When Pb2SnTiO6 (space group Pmm2) is calculated with PBE (remark: without LO-TO splitting), the highest phonon wavenumber at q = 0 (without LO–TO splitting) is 772 1/cm.